Relaxed structures from a DFT study of Cl on O's site next to Si on Al's site in Al2O3 (R-3c)

They can include metastable forms and reference structures, such as a clean host or a free molecule. Learned potentials proposed many of the starting structures, and made any amorphous part.

A periodic cell (Al75ClO113Si), relaxed in DD-r2SCAN (32.2% exact exchange):
190
Lattice="4.7188 10.8976 -4.2966 7.0782 -9.5354 -4.2966 -11.797 -1.3622 -4.2966" pbc="T T T"
O -0.715 -1.456 -11.827
O 1.633 0.111 -11.817
O -0.912 1.354 -11.817
Al -0.005 0.003 -10.976
Al -0.004 -2.7 -10.538
Al 2.345 1.336 -10.497
Al -2.357 1.355 -10.505
O -1.609 -5.339 -9.691
O -3.798 -4.099 -9.66
O 0.96 -4.028 -9.749
O -1.654 -2.809 -9.733
O 3.1 -2.815 -9.67
O -3.998 -1.254 -9.672
O 0.722 -1.248 -9.672
O 5.444 -1.249 -9.666
O -1.449 -0.002 -9.669
O 3.267 -0.011 -9.668
O -3.997 1.25 -9.68
O 0.71 1.248 -9.656
O 5.42 1.258 -9.671
O -1.639 2.829 -9.662
O -1.643 5.348 -9.651
O 3.004 2.817 -9.612
O -3.772 4.092 -9.636
O 0.841 4.114 -9.59
Al 0.102 -5.299 -8.854
Al -4.711 -5.456 -8.824
Al -2.356 -1.373 -8.843
Al 2.348 -1.367 -8.825
Al 7.082 -1.349 -8.823
Al 4.657 2.631 -8.752
Al -4.717 2.723 -8.843
Al -0.046 2.69 -8.794
Al -2.369 6.815 -8.822
Al -4.738 -8.18 -8.36
Al -2.35 -4.091 -8.371
Al 2.421 -4.063 -8.382
Al -4.711 -0.009 -8.363
Al -4.718 8.181 -8.364
Al -0.009 -0.018 -8.348
Al 4.717 -0.048 -8.347
Al 9.435 0.008 -8.344
Al -2.367 4.088 -8.339
Al 2.285 4.054 -8.237
O 1.561 -5.434 -7.689
O -0.729 -4.103 -7.683
O -5.439 3.98 -7.55
O -7.795 5.566 -7.554
O -5.627 6.826 -7.553
O -0.915 -9.569 -7.544
O -3.125 -8.301 -7.49
O -5.435 -6.699 -7.503
O -3.294 -5.446 -7.475
O -5.43 -4.181 -7.512
O 4.034 -4.19 -7.529
O -3.082 -2.615 -7.532
O 1.644 -2.626 -7.514
O 6.36 -2.612 -7.51
O -5.629 -1.373 -7.532
O -0.913 -1.369 -7.518
O 3.801 -1.386 -7.515
O 8.517 -1.361 -7.521
O -3.083 -0.116 -7.524
O 1.626 -0.127 -7.512
O 6.353 -0.117 -7.517
O 3.989 1.38 -7.497
O -5.432 1.468 -7.548
O -0.742 1.455 -7.513
O 8.709 1.474 -7.519
O -3.271 2.713 -7.523
O 1.393 2.686 -7.484
O 6.147 2.71 -7.511
O -0.74 3.971 -7.495
O 8.756 3.963 -7.516
O -3.08 5.575 -7.527
O 1.615 5.578 -7.481
O -0.926 6.816 -7.51
O -3.083 8.067 -7.521
Cl -0.687 -6.738 -7.392
O 3.856 3.768 -7.41
Al 4.722 5.459 -6.793
Al -7.072 -6.812 -6.67
Al 2.323 -6.724 -6.744
Al -0.02 -2.816 -6.727
Al -4.701 -2.706 -6.686
Al 4.73 -2.729 -6.678
Al 9.455 -2.723 -6.693
Al 2.352 1.328 -6.661
Al -7.065 1.384 -6.747
Al -2.369 1.353 -6.681
Al 7.073 1.354 -6.682
Al -4.716 5.459 -6.715
Al -0.019 5.454 -6.66
Al -2.365 9.529 -6.675
Al -2.61 -6.848 -6.548
Al 2.346 -9.505 -6.207
Al 4.726 -5.45 -6.218
Al -4.772 -5.396 -6.193
Al -7.078 -1.381 -6.234
Al -2.335 -1.369 -6.225
Al 2.344 -1.39 -6.205
Al 7.09 -1.371 -6.205
Al -9.413 2.727 -6.206
Al -4.709 2.739 -6.218
Al -0.009 2.716 -6.183
Al 4.704 2.704 -6.158
Al -2.358 6.813 -6.206
Al 2.345 6.838 -6.155
Al 7.104 6.806 -6.177
O 3.066 -8.042 -5.365
O 5.639 -6.805 -5.367
O 3.084 -5.556 -5.386
O 7.822 -5.561 -5.354
O -8.713 -3.968 -5.373
O -4.014 -3.961 -5.353
O 0.732 -4.032 -5.354
O 5.456 -3.98 -5.368
O -6.17 -2.723 -5.37
O -1.446 -2.737 -5.373
O 3.286 -2.732 -5.367
O -8.713 -1.474 -5.379
O -3.979 -1.476 -5.382
O 0.715 -1.503 -5.356
O 5.449 -1.475 -5.37
O -6.291 0.063 -5.422
O -1.637 0.108 -5.37
O 3.069 0.082 -5.361
O -8.501 1.322 -5.398
O 0.905 1.348 -5.361
O 5.632 1.35 -5.365
O -3.795 1.368 -5.378
O -6.349 2.599 -5.416
O -1.632 2.61 -5.363
O -3.946 4.218 -5.435
O 0.723 4.194 -5.363
O 5.445 4.198 -5.396
O 3.271 5.448 -5.393
O -1.438 5.456 -5.367
O 5.44 6.707 -5.406
O 0.895 9.564 -5.363
O 0.883 -6.803 -5.298
O -1.668 -5.527 -5.268
O 3.068 2.573 -5.33
O 0.714 6.71 -5.35
O 3.052 8.321 -5.335
Si -0.02 -5.443 -4.808
Al 4.718 8.18 -4.555
Al 4.722 -8.174 -4.541
Al 2.453 -4.086 -4.483
Al -2.429 -3.996 -4.456
Al -9.445 -0.008 -4.539
Al -4.65 -0.012 -4.541
Al -0.005 0.004 -4.537
Al 4.714 -0.006 -4.543
Al -2.35 4.087 -4.543
Al 2.362 4.086 -4.535
Al -6.983 1.173 -4.205
Al -4.768 -2.705 -4.053
Al 4.752 -2.705 -4.06
Al -2.347 1.378 -4.053
Al 4.724 5.457 -4.113
Al 2.416 -6.849 -4.03
Al -0.015 -2.651 -4.026
Al 2.356 1.356 -4.045
Al 0.006 5.455 -4.045
O 3.809 4.092 -3.254
O 3.878 -4.045 -3.208
O -3.17 -2.785 -3.2
O 1.643 -2.845 -3.228
O 3.997 -1.25 -3.226
O -5.458 -1.23 -3.227
O -0.74 -1.202 -3.216
O -3.267 0.014 -3.223
O 1.444 -0.003 -3.22
O 4.006 1.245 -3.229
O -5.423 1.25 -3.239
O -0.715 1.271 -3.22
O -3.068 2.843 -3.225
O 1.643 2.836 -3.21
O -0.898 4.089 -3.218
O 1.644 5.34 -3.224
O 1.883 -5.358 -3.138
O -1.035 -3.854 -3.122
Al 2.357 -1.366 -2.39
Al -2.379 -1.347 -2.371
Al 0.013 2.735 -2.384
Al -0.007 0.014 -1.913
O 0.909 -1.355 -1.091
O -1.642 -0.093 -1.076
O 0.723 1.475 -1.071

A periodic cell (Al75ClO113Si, charge -1, net moment 1 μB), relaxed in DD-r2SCAN (32.2% exact exchange):
190
Lattice="4.7188 10.8976 -4.2966 7.0782 -9.5354 -4.2966 -11.797 -1.3622 -4.2966" pbc="T T T"
O -0.713 -1.458 -11.83
O 1.634 0.113 -11.815
O -0.912 1.355 -11.816
Al -0.004 0.001 -10.975
Al -0.003 -2.707 -10.542
Al -2.365 1.349 -10.507
Al 2.345 1.345 -10.494
O -1.61 -5.339 -9.691
O -3.799 -4.096 -9.664
O 0.964 -4.034 -9.749
O -1.657 -2.806 -9.742
O 3.103 -2.815 -9.672
O -3.994 -1.256 -9.671
O 0.723 -1.251 -9.675
O 5.444 -1.254 -9.665
O -1.448 -0.005 -9.669
O 3.27 -0.008 -9.671
O -3.994 1.242 -9.674
O 0.705 1.239 -9.656
O 5.431 1.241 -9.672
O -1.667 2.818 -9.658
O -1.663 5.346 -9.655
O 3.006 2.803 -9.605
O -3.789 4.092 -9.649
O 0.74 4.055 -9.624
Al -4.713 -5.455 -8.827
Al 0.103 -5.303 -8.842
Al -2.353 -1.376 -8.842
Al 2.356 -1.362 -8.829
Al 7.081 -1.351 -8.825
Al -4.725 2.721 -8.848
Al -0.068 2.677 -8.798
Al 4.685 2.657 -8.781
Al -2.373 6.818 -8.822
Al -4.735 -8.175 -8.357
Al -2.352 -4.096 -8.375
Al 2.423 -4.061 -8.385
Al -4.708 -0.01 -8.362
Al 4.721 -0.028 -8.35
Al 9.439 0 -8.352
Al -4.718 8.182 -8.36
Al -0.002 -0.021 -8.349
Al -2.377 4.087 -8.344
Al 2.278 4.076 -8.257
O 1.573 -5.441 -7.693
O -0.721 -4.077 -7.711
O -5.442 3.977 -7.555
O -7.792 5.564 -7.558
O -0.91 -9.575 -7.548
O -3.125 -8.298 -7.488
O -5.461 -6.699 -7.52
O -3.324 -5.447 -7.501
O -5.444 -4.179 -7.51
O 4.034 -4.185 -7.528
O -3.081 -2.62 -7.531
O 1.661 -2.602 -7.536
O 6.36 -2.61 -7.508
O -5.625 -1.372 -7.53
O -0.908 -1.369 -7.519
O 3.812 -1.369 -7.516
O 8.519 -1.363 -7.524
O -3.079 -0.121 -7.524
O 1.636 -0.11 -7.521
O 6.358 -0.116 -7.52
O 3.996 1.416 -7.505
O -5.429 1.462 -7.542
O -0.741 1.451 -7.512
O 8.717 1.464 -7.515
O -3.274 2.71 -7.524
O 1.397 2.702 -7.485
O 6.161 2.703 -7.5
O -0.758 3.967 -7.485
O 8.743 3.961 -7.519
O -3.085 5.573 -7.528
O -5.624 6.828 -7.547
O -0.931 6.813 -7.508
O -3.084 8.068 -7.518
Cl -0.708 -6.757 -7.402
O 3.9 3.839 -7.44
O 1.589 5.57 -7.442
Al 4.719 5.468 -7.039
Al -7.067 1.391 -6.754
Al -7.089 -6.817 -6.673
Al 2.32 -6.748 -6.742
Al 0.009 -2.811 -6.731
Al -4.704 -2.71 -6.683
Al 4.732 -2.719 -6.677
Al 9.462 -2.726 -6.699
Al -2.371 1.349 -6.68
Al 2.358 1.348 -6.669
Al 7.076 1.353 -6.679
Al -4.722 5.451 -6.72
Al -2.359 9.528 -6.675
Al -0.031 5.45 -6.65
Al -2.636 -6.823 -6.518
Al 2.363 -9.514 -6.208
Al 4.725 -5.451 -6.216
Al -4.79 -5.407 -6.194
Al -7.077 -1.377 -6.235
Al -2.325 -1.382 -6.223
Al 2.347 -1.372 -6.205
Al 7.096 -1.37 -6.207
Al -9.41 2.728 -6.211
Al -4.712 2.738 -6.224
Al -0.009 2.722 -6.185
Al 4.718 2.729 -6.168
Al -2.361 6.813 -6.207
Al 2.351 6.813 -6.158
Al 7.076 6.811 -6.177
O 3.13 -8.078 -5.376
O 5.645 -6.808 -5.37
O 3.096 -5.552 -5.383
O 7.821 -5.563 -5.36
O -8.711 -3.965 -5.366
O -4.048 -3.955 -5.352
O 5.458 -3.976 -5.372
O -1.432 -2.761 -5.38
O -6.178 -2.717 -5.367
O 3.317 -2.702 -5.365
O -8.711 -1.469 -5.377
O -3.973 -1.481 -5.383
O 5.462 -1.465 -5.369
O 0.718 -1.429 -5.367
O -6.29 0.059 -5.424
O -1.638 0.106 -5.37
O 3.078 0.099 -5.367
O -8.503 1.314 -5.413
O -3.794 1.365 -5.381
O 0.909 1.365 -5.36
O 5.634 1.352 -5.366
O -6.349 2.596 -5.415
O -1.633 2.605 -5.361
O -3.943 4.215 -5.439
O 5.458 4.186 -5.39
O 3.252 5.442 -5.384
O -1.445 5.456 -5.362
O 5.439 6.721 -5.405
O 0.905 9.551 -5.369
O 1.013 -6.941 -5.329
O -1.961 -5.599 -5.274
O 0.88 -3.818 -5.35
O 3.072 2.588 -5.347
O 0.71 4.192 -5.35
O 0.708 6.71 -5.343
O 3.059 8.309 -5.348
Si 0.014 -5.403 -5.188
Al 4.722 8.173 -4.559
Al 4.739 -8.184 -4.541
Al 2.465 -4.061 -4.491
Al -2.436 -4.043 -4.48
Al -9.445 -0.003 -4.535
Al -4.649 -0.019 -4.543
Al -0.002 0.017 -4.536
Al 4.719 0.001 -4.546
Al -2.353 4.083 -4.541
Al 2.362 4.093 -4.539
Al -6.983 1.171 -4.209
Al 4.722 5.455 -4.181
Al 2.412 -6.862 -4.06
Al -4.758 -2.717 -4.054
Al 0.021 -2.662 -4.057
Al 4.75 -2.7 -4.061
Al -2.349 1.372 -4.053
Al 2.36 1.364 -4.052
Al 0.005 5.455 -4.041
O -5.409 1.228 -3.258
O 3.807 4.094 -3.258
O 1.817 -5.352 -3.166
O 3.861 -4.052 -3.214
O -3.145 -2.806 -3.212
O 1.658 -2.822 -3.197
O -5.447 -1.244 -3.227
O -0.727 -1.222 -3.221
O 4 -1.243 -3.225
O -3.255 -0.004 -3.231
O 1.451 0.01 -3.213
O 4.009 1.25 -3.235
O -0.715 1.266 -3.22
O -3.068 2.839 -3.228
O 1.643 2.836 -3.215
O -0.901 4.087 -3.216
O 1.637 5.339 -3.216
O -1.004 -3.918 -3.143
Al -2.364 -1.364 -2.38
Al 2.363 -1.356 -2.379
Al 0.015 2.733 -2.382
Al 0.001 0.008 -1.915
O 0.914 -1.348 -1.08
O -1.628 -0.107 -1.076
O 0.724 1.474 -1.069

A periodic cell (Al75ClO113Si, charge +2), relaxed in r2SCAN:
190
Lattice="4.7594 10.9914 -4.332 7.1392 -9.6175 -4.332 -11.8986 -1.3739 -4.332" pbc="T T T"
O -0.724 -1.478 -11.93
O 1.655 0.117 -11.927
O -0.922 1.372 -11.921
Al 0 0.003 -11.085
Al -0.005 -2.738 -10.594
Al -2.393 1.368 -10.585
Al 2.377 1.371 -10.589
O -3.83 -4.136 -9.758
O -1.656 -2.852 -9.753
O 0.722 -1.257 -9.759
O -1.468 -0.001 -9.751
O 0.724 1.262 -9.758
O -1.66 2.853 -9.751
O 0.922 4.119 -9.756
O -1.629 -5.362 -9.732
O 0.929 -4.099 -9.742
O 3.112 -2.846 -9.745
O -4.05 -1.272 -9.743
O 5.489 -1.265 -9.744
O 3.3 0.001 -9.745
O -4.054 1.255 -9.735
O 5.489 1.259 -9.745
O 3.108 2.854 -9.743
O -3.846 4.118 -9.741
O -1.653 5.373 -9.749
Al -4.755 -5.505 -8.911
Al 0.015 -5.442 -8.859
Al -2.391 -1.374 -8.915
Al 2.37 -1.371 -8.923
Al 7.144 -1.38 -8.916
Al -0.009 2.746 -8.936
Al 4.763 2.746 -8.915
Al -4.768 2.752 -8.9
Al -2.384 6.836 -8.884
Al -4.761 -8.25 -8.419
Al -2.382 -4.119 -8.424
Al 2.389 -4.109 -8.414
Al -4.768 0.003 -8.409
Al -0.026 -0.006 -8.443
Al 4.772 -0.015 -8.435
Al 9.518 0.001 -8.422
Al -2.384 4.119 -8.428
Al 2.374 4.13 -8.431
Al -4.75 8.248 -8.422
O -0.921 -9.62 -7.574
O -3.104 -8.353 -7.59
O -5.486 -6.764 -7.589
O -0.72 -6.745 -7.557
O -3.3 -5.501 -7.593
O 1.464 -5.469 -7.554
O -5.489 -4.239 -7.584
O -0.735 -4.224 -7.571
O 4.034 -4.229 -7.576
O -3.114 -2.64 -7.588
O 1.644 -2.628 -7.579
O 6.414 -2.643 -7.59
O -5.706 -1.381 -7.564
O -0.935 -1.373 -7.585
O 3.831 -1.358 -7.559
O 8.602 -1.381 -7.587
O -3.125 -0.116 -7.582
O 1.631 -0.116 -7.603
O 6.412 -0.119 -7.581
O -0.738 1.486 -7.586
O 4.038 1.476 -7.588
O 8.787 1.48 -7.575
O 1.441 2.746 -7.6
O 6.209 2.741 -7.57
O -3.294 2.751 -7.574
O -5.489 4.018 -7.57
O -0.733 4.016 -7.592
O 4.013 3.99 -7.556
O 8.785 4.004 -7.573
O -7.869 5.619 -7.584
O -3.111 5.606 -7.58
O 1.65 5.606 -7.581
O -5.682 6.881 -7.597
O -0.92 6.864 -7.57
O -3.104 8.133 -7.584
O -5.482 1.51 -7.549
Al 2.38 1.366 -6.891
Al 4.762 -2.759 -6.751
Al -7.14 -6.88 -6.74
Al -2.382 -6.866 -6.739
Al 2.382 -6.856 -6.722
Al -4.738 -2.775 -6.742
Al -0.016 -2.744 -6.741
Al 9.529 -2.74 -6.742
Al -2.384 1.359 -6.745
Al 7.141 1.363 -6.742
Al -4.764 5.518 -6.738
Al 0.003 5.503 -6.743
Al 4.756 5.489 -6.739
Al -2.375 9.61 -6.734
Al -7.015 1.65 -6.571
Al -4.761 -5.503 -6.259
Al -2.4 -1.388 -6.268
Al 2.351 -1.398 -6.274
Al 7.166 -1.391 -6.282
Al 4.76 2.737 -6.27
Al -0.05 2.785 -6.303
Al 2.382 6.873 -6.26
Al 7.139 6.868 -6.252
Al 2.383 -9.614 -6.243
Al 0.001 -5.491 -6.232
Al 4.753 -5.499 -6.248
Al -9.506 2.802 -6.21
Al -4.675 2.795 -6.24
Al -2.376 6.867 -6.249
Al -7.049 -1.456 -6.118
O 3.107 -8.13 -5.403
O 0.92 -6.866 -5.399
O 5.686 -6.876 -5.417
O -1.651 -5.61 -5.406
O 3.109 -5.606 -5.404
O 7.879 -5.623 -5.443
O -8.782 -4.002 -5.423
O -4.022 -4.021 -5.42
O 0.726 -4.005 -5.404
O 5.489 -4.026 -5.411
O -6.189 -2.804 -5.385
O -1.465 -2.746 -5.411
O 3.301 -2.74 -5.411
O -8.762 -1.478 -5.422
O -4.046 -1.492 -5.419
O 0.711 -1.485 -5.422
O 5.513 -1.538 -5.448
O -6.404 0.141 -5.391
O -1.689 0.1 -5.426
O 3.031 0.155 -5.409
O 0.839 1.342 -5.448
O 5.65 1.346 -5.414
O -8.574 1.438 -5.384
O -3.835 1.383 -5.404
O -1.657 2.636 -5.414
O 2.996 2.59 -5.42
O 0.72 4.229 -5.429
O 5.462 4.214 -5.395
O -4.009 4.264 -5.405
O -1.454 5.496 -5.412
O 3.298 5.493 -5.412
O 0.738 6.751 -5.411
O 5.486 6.761 -5.415
O 3.114 8.36 -5.423
O 0.922 9.615 -5.415
O -6.33 2.715 -5.338
Al 4.809 -0.125 -4.673
Al 4.752 -8.242 -4.566
Al -2.381 -4.125 -4.575
Al 2.377 -4.124 -4.572
Al -0.107 -0.073 -4.579
Al -9.51 0.015 -4.566
Al -4.745 0.002 -4.557
Al -2.371 4.131 -4.563
Al 2.357 4.16 -4.581
Al 4.765 8.261 -4.587
Si 2.088 1.391 -4.32
Al 2.377 -6.872 -4.077
Al -4.749 -2.76 -4.075
Al 0.001 -2.773 -4.088
Al 4.76 -2.794 -4.086
Al -2.402 1.389 -4.085
Al -0.012 5.495 -4.095
Al 4.762 5.526 -4.095
Al -7.13 1.379 -4.002
O 1.478 0.074 -3.356
O 1.588 2.76 -3.378
O 1.654 -2.845 -3.253
O -5.49 -1.265 -3.252
O 4.044 -1.259 -3.272
O -0.747 1.245 -3.254
Cl 3.919 1.396 -3.258
O -0.922 4.117 -3.251
O 1.644 -5.386 -3.239
O -0.923 -4.13 -3.245
O 3.831 -4.132 -3.243
O -3.104 -2.861 -3.248
O -0.719 -1.266 -3.246
O -3.302 -0.001 -3.247
O -5.479 1.268 -3.223
O -3.112 2.868 -3.241
O 3.827 4.165 -3.216
O 1.647 5.35 -3.241
Al -2.389 -1.378 -2.403
Al 2.397 -1.373 -2.42
Al -0.03 2.74 -2.406
Al -0.033 0.015 -1.908
O 0.938 -1.345 -1.125
O -1.661 -0.109 -1.082
O 0.748 1.485 -1.11

A periodic cell (Al75ClO113Si, charge -1, net moment 1 μB), relaxed in r2SCAN:
190
Lattice="4.7594 10.9914 -4.332 7.1392 -9.6175 -4.332 -11.8986 -1.3739 -4.332" pbc="T T T"
O -0.719 -1.47 -11.927
O 1.649 0.114 -11.912
O -0.92 1.367 -11.914
Al -0.004 0.001 -11.067
Al -0.003 -2.73 -10.627
Al -2.385 1.361 -10.591
Al 2.365 1.357 -10.578
O -1.624 -5.385 -9.769
O 0.971 -4.069 -9.829
O -1.671 -2.83 -9.823
O 3.129 -2.84 -9.751
O 0.729 -1.261 -9.754
O 3.298 -0.008 -9.751
O 5.478 1.249 -9.751
O -4.028 1.252 -9.753
O -3.831 -4.131 -9.743
O -4.029 -1.267 -9.75
O 5.491 -1.265 -9.744
O -1.46 -0.005 -9.749
O 0.712 1.25 -9.735
O -1.681 2.843 -9.738
O 3.033 2.827 -9.685
O -3.822 4.127 -9.729
O 0.748 4.089 -9.706
O -1.678 5.392 -9.734
Al -4.754 -5.502 -8.902
Al 0.103 -5.35 -8.914
Al -2.373 -1.388 -8.917
Al 2.376 -1.374 -8.904
Al 7.142 -1.363 -8.899
Al -4.766 2.744 -8.922
Al -0.069 2.701 -8.873
Al 4.726 2.678 -8.856
Al -2.394 6.876 -8.897
Al 2.444 -4.096 -8.451
Al -4.776 -8.245 -8.424
Al -2.373 -4.131 -8.441
Al -4.749 -0.01 -8.428
Al -0.003 -0.021 -8.416
Al 4.762 -0.029 -8.417
Al 9.521 -0.001 -8.418
Al -2.398 4.122 -8.411
Al -4.759 8.252 -8.427
Al 2.299 4.112 -8.323
O 1.585 -5.486 -7.756
O -0.728 -4.115 -7.772
O -0.918 -9.657 -7.609
O -3.152 -8.369 -7.551
O -5.509 -6.757 -7.582
O -3.352 -5.494 -7.564
O -5.491 -4.215 -7.572
O 4.068 -4.222 -7.59
O -3.108 -2.642 -7.593
O 1.674 -2.625 -7.598
O 6.415 -2.633 -7.57
O -5.674 -1.384 -7.592
O -0.917 -1.38 -7.582
O 3.844 -1.381 -7.578
O 8.593 -1.375 -7.586
O -3.105 -0.122 -7.586
O 1.65 -0.111 -7.583
O 6.413 -0.117 -7.581
O 4.03 1.428 -7.568
O -5.476 1.475 -7.603
O -0.747 1.465 -7.574
O 8.793 1.476 -7.575
O -3.302 2.734 -7.586
O 6.214 2.725 -7.559
O -5.488 4.011 -7.617
O 8.817 3.994 -7.581
O -7.859 5.612 -7.62
O -3.112 5.621 -7.59
O -5.673 6.887 -7.608
O -0.939 6.872 -7.569
O -3.111 8.137 -7.579
Cl -0.711 -6.813 -7.46
O 1.409 2.726 -7.547
O 3.935 3.874 -7.502
O -0.764 4.001 -7.547
O 1.603 5.618 -7.503
Al 4.761 5.514 -7.099
Al 2.338 -6.805 -6.8
Al 0.007 -2.836 -6.789
Al 9.544 -2.749 -6.756
Al -7.129 1.404 -6.811
Al -4.763 5.498 -6.777
Al -7.151 -6.876 -6.731
Al -4.745 -2.733 -6.739
Al 4.772 -2.743 -6.734
Al -2.391 1.361 -6.737
Al 2.379 1.359 -6.726
Al 7.137 1.364 -6.735
Al -0.031 5.497 -6.707
Al -2.379 9.61 -6.732
Al -2.657 -6.883 -6.575
Al 2.384 -9.595 -6.257
Al 4.766 -5.498 -6.266
Al -7.138 -1.388 -6.283
Al -2.345 -1.393 -6.272
Al 2.366 -1.384 -6.253
Al 7.157 -1.383 -6.256
Al -9.491 2.752 -6.259
Al -4.753 2.761 -6.272
Al -2.382 6.872 -6.256
Al -4.832 -5.453 -6.243
Al -0.008 2.747 -6.235
Al 4.76 2.753 -6.217
Al 2.372 6.87 -6.207
Al 7.137 6.87 -6.226
O -6.346 0.06 -5.466
O -8.577 1.326 -5.457
O -6.405 2.619 -5.459
O -3.977 4.252 -5.484
O 3.16 -8.151 -5.419
O 1.028 -7.013 -5.374
O 5.694 -6.867 -5.414
O 3.121 -5.6 -5.428
O 7.888 -5.611 -5.404
O -8.786 -4 -5.41
O -4.083 -3.989 -5.397
O 5.505 -4.01 -5.417
O 0.886 -3.842 -5.394
O -1.446 -2.782 -5.425
O -6.232 -2.74 -5.411
O 3.345 -2.725 -5.409
O -8.786 -1.482 -5.421
O -4.008 -1.493 -5.428
O 5.509 -1.478 -5.413
O 0.725 -1.438 -5.41
O -1.652 0.108 -5.415
O 3.104 0.1 -5.411
O -3.826 1.377 -5.425
O 0.918 1.378 -5.405
O 5.682 1.363 -5.41
O -1.647 2.628 -5.406
O 3.099 2.611 -5.391
O 0.716 4.229 -5.393
O 5.505 4.222 -5.433
O -1.457 5.503 -5.407
O 3.28 5.489 -5.426
O 0.715 6.768 -5.387
O 5.486 6.778 -5.448
O 3.086 8.38 -5.393
O 0.914 9.632 -5.413
O -1.98 -5.646 -5.319
Si 0.011 -5.451 -5.232
Al 4.781 -8.256 -4.581
Al -9.526 -0.003 -4.574
Al -4.69 -0.019 -4.582
Al -0.002 0.019 -4.576
Al 4.76 0 -4.585
Al -2.373 4.118 -4.581
Al 2.382 4.128 -4.577
Al 4.763 8.243 -4.598
Al -2.456 -4.076 -4.52
Al 2.485 -4.096 -4.532
Al -7.044 1.182 -4.241
Al 4.763 5.502 -4.214
Al 2.433 -6.924 -4.093
Al -4.799 -2.74 -4.085
Al 0.023 -2.683 -4.09
Al 4.79 -2.723 -4.092
Al -2.37 1.384 -4.085
Al 2.381 1.376 -4.083
Al 0.005 5.502 -4.072
O -5.494 -1.255 -3.253
O 4.035 -1.253 -3.251
O -3.283 -0.004 -3.258
O -5.455 1.239 -3.285
O 4.044 1.261 -3.261
O -3.095 2.864 -3.255
O 3.84 4.13 -3.285
O 1.831 -5.398 -3.193
O 3.893 -4.088 -3.241
O -1.011 -3.956 -3.172
O -3.17 -2.831 -3.24
O 1.672 -2.846 -3.222
O -0.732 -1.232 -3.247
O 1.464 0.011 -3.239
O -0.721 1.277 -3.246
O 1.657 2.861 -3.241
O -0.91 4.123 -3.243
O 1.651 5.385 -3.242
Al -2.384 -1.376 -2.402
Al 2.383 -1.367 -2.401
Al 0.015 2.757 -2.404
Al 0.002 0.007 -1.928
O 0.922 -1.359 -1.088
O -1.641 -0.11 -1.085
O 0.73 1.487 -1.078
